Simulation summary

La2Cu3Ga6 (P-62m, hexagonal), (10-10) facet, slab thickness = 13.1 Å
functional: HISS
remark: doubtful: the cells may differ in a second way, such as a distortion that only some of them made, so their differences needn't come from the stated change
work function: 3.54 eV

Ba2SrNBi (P4/mmm, tetragonal)
functional: SevenNet-0 (machine-learned potential)
volume: 33.6 Å³ per atom